| crystal | space group | system | functional | remark | result |
|---|---|---|---|---|---|
| ScYAs | P4/nmm | (101)-oriented surface, 14.4 Å thick | DFT (r2SCAN) | - | density of states within about 0.2 eV of the Fermi level 1.021 states/eV per atom |
| BiCuRb$_{2}$Cs$_{3}$Sb | R3m | - | PET-OMat-S (machine-learned potential) | - | shear modulus (Hill average) 6.03 GPa; Young's modulus (Hill average) 15.55 GPa; highest zone-centre vibration of the computed cell 197.9 cm⁻¹; energy of mixing from Cs3Rb2CuSb2 and Cs3Rb2CuBi2 in the R-3m structure 0.497 meV/atom; Poisson's ratio (Hill average) 0.289; longitudinal speed of sound in a polycrystal 2.133 km/s |
| C54 TiSi2 | Fddd | W substituting for Si, 1 in 24 | DFT (r2SCAN) | - | lattice constant a 4.784 Å; lattice constant b 8.224 Å; lattice constant c 8.600 Å; mean distance from the doped site to its 10 nearest neighbours 2.685 Å; change in volume per atom 1.006 % |
| Ti2InN | P63/mmc | Pd substituting for Ti, 1 in 16 | AM05 | - | density of states within about 0.4 eV of the Fermi level 0.497 states/eV per atom |
| Ga$_{2}$CoIr$_{2}$FeHf$_{2}$ | P$\bar{4}$m2 | - | DFT-PBEsol | - | elastic constant C13 182.1 GPa; elastic constant C33 274.7 GPa; elastic constant C44 102.2 GPa; largest spin moment on one atom 0.961 μB; Poisson's ratio (Hill average) 0.342 |
| AlCr$_{4}$W | F$\bar{4}$3m | $\mathrm{Mn_{Cr}}$ center, sublattice concentration 1/16 | DFT (r2SCAN) | - | substitution energy 0.04 eV |
| Mg4Ti2SiGeN8 | Pm | - | DFT (LDA) | doubtful: it includes the strain energy of another functional's geometry | energy of mixing from Mg2TiSiN4 and Mg2TiGeN4 in the Pmn21 structure 2.001 meV/atom |
| Cu8In6Sn6Bi3Sb | Pm | - | DFT-PBEsol | - | density of states within about 0.4 eV of the Fermi level 0.378 states/eV per atom; energy of mixing from Cu4In3Sn3Sb2 and Cu4In3Sn3Bi2 in the R3m structure -1.700 meV/atom |
| BiGa$_{3}$Sb$_{2}$Se$_{6}$Te$_{3}$ | P31m | - | HSE06+D3(BJ) | doubtful: it includes the strain energy of another functional's geometry | energy of mixing from GaSbSe2Te and GaBiSe2Te in the P3m1 structure -0.413 meV/atom |
| ZrTi5Sn2 | Pmm2 | - | PET-OMAD-S (machine-learned potential) | - | shear modulus (Hill average) 44.73 GPa; Young's modulus (Hill average) 118.6 GPa; highest zone-centre vibration of the computed cell 251.1 cm⁻¹; energy of mixing from Ti3Sn and Zr3Sn in the Pmmn structure 27.90 meV/atom; Poisson's ratio (Hill average) 0.326; longitudinal speed of sound in a polycrystal 5.163 km/s |
| YLiS$_{2}$ | I4$_{1}$/amd | (101)-oriented surface, 9.7 Å thick | DFT (r2SCAN) | - | ionization potential 6.11 eV |
| RbCs$_{2}$I$_{3}$Br$_{6}$ | C2/m | - | r2SCAN+D3(BJ) | doubtful: it includes the strain energy of another functional's geometry | energy of mixing from CsIBr2 and RbIBr2 in the R-3m structure 0.421 meV/atom |
| PtMn$_{3}$ | Pm$\bar{3}$m | $\mathrm{As_{Mn}}$ center, sublattice concentration 1/24 | DFT-PBEsol | doubtful | density of states within about 0.4 eV of the Fermi level 0.787 states/eV per atom; spin polarisation near the Fermi level -9.77 %; largest spin moment on one atom 2.896 μB |
| Ag$_{2}$CuO | C2/m | - | MACE-MPA-0 (machine-learned potential) | - | shear modulus (Hill average) 26.95 GPa; Young's modulus (Hill average) 73.79 GPa; highest zone-centre vibration of the computed cell 392.0 cm⁻¹; energy of mixing from Ag3O and Cu3O in the P-31m structure 4.937 meV/atom; Poisson's ratio (Hill average) 0.369; longitudinal speed of sound in a polycrystal 3.868 km/s |
| GeSi$_{2}$ | P2$_{1}$/m | (010)-oriented surface, 7.8 Å thick hydrogen-passivated film | DFT (r2SCAN) | - | ionization potential 4.78 eV |
| CoIr | Pnma | (010)-oriented surface, 8.4 Å thick | r2SCAN+rVV10 | - | work function 5.24 eV |
| Cu$_{2}$Ce$_{2}$O$_{2}$TeS | Imma | - | DFT-PBEsol | - | computed band gap 0.00 eV |
| RhZnMgO$_{4}$ | Imma | - | GAM | - | density of states within about 0.4 eV of the Fermi level 0.459 states/eV per atom; spin polarisation near the Fermi level -52.57 %; largest spin moment on one atom 0.576 μB |
| GaFeCsF$_{6}$ | P312 | - | DFT-PBEsol | - | formation energy -2.46 eV per atom |
| Co5Se8 | F-43m | (001) surface, 14.5 Å film | DFT (r2SCAN) | - | density of states within about 0.2 eV of the Fermi level 0.510 states/eV per atom |
| NbW2Mo | F-43m | - | r2SCAN+SOC | - | density of states within about 0.4 eV of the Fermi level 0.447 states/eV per atom |
| SnZnSiO$_{5}$ | C2/c | - | SG4 | doubtful | hole mass (harmonic mean over directions) 1.410 m_e |
| Ta$_{2}$CSb$_{2}$ | R$\bar{3}$m | - | DFT (r2SCAN) | - | density of states within about 0.4 eV of the Fermi level 0.429 states/eV per atom |
| SnHgCs$_{2}$Te$_{4}$ | I$\bar{4}$2m | (100)-oriented surface, 13.5 Å thick | DFT (r2SCAN) | - | surface energy 0.18 J/m² |